[DFT-PBEsol] TaRuCu2(100) (space group I4/mmm, No. 139), 3.6-Å-thick slab: electron work function = 4.3 eV